Computed values

Task: estimate the B2GP-PLYP-D3(BJ)//ωB97X-D3(BJ) result for the gas-phase dissociative electron attachment e⁻ + SnCl3(dmae) → SnCl3 + dmae⁻ (dmae: 2-dimethylaminoethoxo) (remark: not checked against measurements).
Answer: thermochemical threshold at 0 K 2.07 eV

Q: What does r²SCAN-D4//ωB97X-D3(BJ) give for the gas-phase dissociative electron attachment e⁻ + In(OiPr)2 → In(OiPr)⁻ + OiPr (remark: not checked against measurements)?
A: The thermochemical threshold at 0 K is 1.01 eV.

Task: estimate the r²SCAN+rVV10 result for the reaction Si-N + NH3 → Si-NH2 + H-N of one molecule with one Si-N bond in amorphous SiBCN (hydrogen content 8 at.%, cell composition Si$_{28}$B$_{24}$N$_{54}$C$_{8}$H$_{10}$) (at one 1.71 Å bond picked for a low transition state, with the attacked Si bonded to 2 N and 1 C, and the leaving N to 3 Si at angles of 112° and 114° to the bond, in the product) (remark: the glass is a bond-switching model; the attacked bond doesn't fully break).
Answer: interatomic distance from the attacked Si center to the leaving-group N 1.91 Å, distance between the attacked Si and the N of the molecule 1.73 Å, distance d(N–H) between the molecule's N and the H being transferred 2.24 Å and d(N_leaving–H_transferred) 1.04 Å

Task: estimate the r²SCAN on HSE06 geometries result for C replacing O in β-gallium oxide (charge +3, spin 1/2, on the O site with 3 Ga at a mean 1.91 Å, about C1 symmetry, nucleus: Ga with 4 O at 1.79 to 1.94 Å, 2.67 Å from the atom with the most spin) (remark: this charge is never the stable one).
Answer: C$_{Q}$(⁶⁹Ga) 35.8 MHz and local spin population from Voronoi analysis 0.008 electrons

Q: What does DFT (r2SCAN) give for an interstitial H atom adjacent to a Hf vacancy in hafnon (hafnium silicate) (charge -3, C1 symmetry, local vibrational mode: the only one, mainly a stretch of O-H)?
A: The H→D isotope shift of the defect's harmonic vibrational frequency is -968.1 1/cm, the harmonic frequency ratio r = ω(H)/ω(D) for deuterium substitution of the defect's hydrogen is 1.372 and the ¹⁶O → ¹⁸O isotope shift of the harmonic frequency for an O atom 0.97 Å from the defect H atom is -12.0 1/cm.

Task: estimate the rev-vdW-DF2//r²SCAN+rVV10 result for the reaction N-H* + HfCl4 → N-HfCl3* + HCl (first ligand exchange) on amorphous Si3N4 with 4.3 NH2 and 4.3 NH per nm² (1.16 nm² surface cell) (remark: not checked against measurements; one patch of a glass that a learned potential made).
Answer: adsorption energy of the reactant before it reacts (negative values mean binding) -1.84 eV

Task: estimate the DFT (LDA) result for the perovskite modification of CdSnO$_{3}$ (stress-free Pnma structure, pseudocubic axes a ≤ b ≤ c, single domain, 0 K, constant strain) (remark: a very soft mode makes the permittivity uncertain along one axis).
Answer: smallest principal static dielectric constant ε$_{s}$,min 15.3, intermediate principal static relative permittivity 15.9 and largest eigenvalue of the static dielectric tensor 113

Q: What does one-shot HSE06 on r²SCAN+rVV10 orbitals and geometries give for an isolated slab with 6 metal-atom layers built from bulk P42/nmc HfO$_{2}$ in the (101) orientation (bare slab with 1 Ca replacing surface-layer Hf and 1 oxygen vacancy per 45 Å² in-plane cell, indices in the 3.6 × 3.6 × 5.2 Å basis) (remark: not checked against measurements; includes the doped film's leaving its phase)?
A: The solution energy (taking up rock-salt CaO and giving off monoclinic HfO2) is -2.791 eV per Ca.

Task: estimate the HISS result for a V_O–Y complex (2 Y in place of 2 Hf adjacent to the vacancy) near the HfO$_{2}$/InGaZnO$_{4}$ interface (both amorphous) (0.0 angstroms inside the HfO$_{2}$ (amorphous) from interface 1) (remark: one site in one model; includes a wider rearrangement of the stack; a lower structure may be missing; a nearby site is lower; a lower state of another sort isn't counted; a hybrid's energy for a metal is a doubtful reference; not checked against measurements).
Answer: passivation reaction energy (negative if exothermic) exchanging atoms with hcp Y and hcp Hf (Fermi level at mid-gap of amorphous InGaZnO4) 4.39 eV

Task: estimate the r²SCAN+rVV10 result for the reaction Si-O + H2S → Si-SH + H-O of one molecule with one Si-O bond in OSG network (SiCOH) of composition Si$_{27}$C$_{18}$O$_{45}$H$_{54}$ with 1.5 silicon atoms per CH3 group (reactant complex, for one Si–O bond (1.63 Å, Si–O–Si angle 140°) chosen for a low-lying TS, with 3 O and 1 C around the attacked Si and 2 Si around the leaving O) (remark: the glass is a bond-switching model).
Answer: q$_{Bader}$(attacked Si) 3.15 e, Bader charge on the leaving O atom -1.65 e, Bader charge on the S atom of the molecule 0.02 e and transferred-H Bader charge 0.00 e

Q: What does DFT (r2SCAN) give for C on Si's site next to interstitial H in 4H-SiC (P63mc) (4H polytype, charge 0, Cs symmetry, local vibrational mode: the highest of 5, mainly a stretch of C-H)?
A: The mode kinetic energy fraction on the defect H is 0.93, the fraction of the mode's kinetic energy on a C atom 1.10 Å from the defect's H atom is 0.07 and the angle of the mode eigenvector to the crystallographic c axis at the defect's hydrogen atom is 71 deg.

Task: estimate the r²SCAN+rVV10 result for the etch step *Hf + *OH + HBr(g) → *Hf-Br + H2O(g) (HBr turning OH into H2O; once the site has reacted with 1 HBr) on bare m-HfO$_{2}$(001) surface (1.06 nm² surface cell) (remark: the reference surface relaxed to a lower form; the saddle covers only a later part of the step; the surface is metastable, as it has a lower form).
Answer: hafnium-bromine distance in the transition-state geometry, for the bond that forms 2.83 Å, oxygen-hydrogen distance in the transition-state geometry, for the bond that forms 1.54 Å, r(Br-H) at the TS, bond broken 1.52 Å, r‡(O-Hf), shorter of two cleaved bonds 2.09 Å, O–Hf distance at the saddle point, longer of two bonds broken by the reaction 2.28 Å and lower bound on the barrier's imaginary frequency along the reaction coordinate at the transition state 304 1/cm